Simulation summary

crystal & space group & functional & bulk modulus B_0 [GPa] \\
\hline
Al₂SbP & P4̄m2 & hybrid DFT (HSE06) & 71 \\
ZrTiS₂Se₂ & P2/m & vdW-DF2 & 31 \\
ZrGe₂O₆ & P3̄1m & SevenNet-0 (machine-learned potential) & 201 \\
LaCuRuGe2 & F222 & DFT-PBEsol & 114 \\
Mn2ReCdGe2 & Cccm & MACE-MPA-0 (machine-learned potential) & 97 \\
Ag4Cd2Ge2SeSTe6 & Pm & PET-OMat-S (machine-learned potential) & 38 \\
MgY₂Rh₃ & P3̄m1 & DFT-PBEsol & 121 \\
Co6Ga4SnGe3 & C2 & PET-OMat-S (machine-learned potential) & 127 \\